## B$_2$NP [R3m], (10-10) in-plane biaxial strain of +3%
DFT (r2SCAN) results
strain-induced change in total energy: 26.22 meV/atom
direction-averaged in-plane stress σ$_{ip}$ (positive for tension): 15.32 GPa

## Hf$_2$Ge [I4/mcm], +1% strain along [110], no Poisson relaxation
OFR2 results
density of states within about 0.2 eV of the Fermi energy: 0.355 states/eV per atom
strain-induced change in total energy: 1.345 meV/atom
σ (uniaxial, tension positive): 2.521 GPa

## copper thiophosphate (Cu$_3$PS$_4$) [P-43m]
hybrid DFT (HSE06) results
theoretical E$_g$: 0.92 eV

## Bi$_2$Sr$_2$O$_7$ [Imma], uniaxial [001] strain of -0.8%
DFT (r2SCAN) results
average volume per atom: 15.1 Å³ per atom

## Ca4BiTe2I [I4/mmm]
DFT (r2SCAN) results
lowest zone-centre optic mode frequency (negative when imaginary): 51.75 cm⁻¹
average high-frequency dielectric constant: 6.603
polarization-averaged long-wavelength refractive index: 2.570

## Al$_2$GaBN$_4$ [I-42m]
DFT (PBEsol) results
remark: without LO-TO splitting
highest-frequency Γ mode without LO–TO splitting: 809 cm⁻¹

## Ag$_2$BaSiS$_2$Te$_2$ [C2]
HISS+SOC results
theoretical direct band gap: 2.123 eV

## Cd$_3$Hg$_2$S$_2$Te$_3$ [Imm2], in the Hg$_2$Zn$_3$S$_2$Te$_3$ lattice
DFT (r2SCAN) results
theoretical direct band gap: 0.368 eV